DFT results

orthorhombic GaLaOS₂ in Pbcm, no. 57 was studied in BEEF-vdW, where its enthalpy of formation equals -1.98 eV atom⁻¹.